We ran rev-vdW-DF2 on the surface reaction IrF(ads) → Ir(ads) + F(ads) on Ir(111) and found that its stretched Ir-F bond length in the TS geometry (bond breaking) is 2.14 Å, its magnitude of the TS imaginary frequency with the slab atoms held fixed is 100 1/cm, its total net Bader charge of the adsorbed species in the TS geometry is -0.36 e and its zero-point vibrational energy correction to the forward reaction barrier is -0.02 eV.
We ran rev-vdW-DF2 on the reaction IrF3* → IrF2* + F* on Si-terminated IrSi(011) (axes b < a < c) (remark: further bonds break past the saddle) and found that its stretched Ir-F bond length in the TS geometry (bond breaking) is 2.24 Å, its magnitude of the TS imaginary frequency with the slab atoms held fixed is 239 1/cm, its total net Bader charge of the adsorbed species in the TS geometry is -1.68 e and its zero-point vibrational energy correction to the forward reaction barrier is -0.03 eV.